| compound | theory | remark | migration barrier of the pair of substitutional Ru and a vacancy on Ir sites (along [001]) [eV] | migration barrier of the pair of substitutional Ru and a vacancy on Ir sites (along [1-20]) [eV] | migration barrier of the Ru interstitial or interstitialcy (along [001]) [eV] | migration barrier of the Ru interstitial or interstitialcy (along [1-20]) [eV] |
|---|---|---|---|---|---|---|
| Ru grain-boundary diffusion in fcc Ir along the Σ5 (210)[001] symmetric tilt boundary | DFT (r2SCAN) | this method missed its lab check | 1.44 | 1.89 | 1.35 | 1.49 |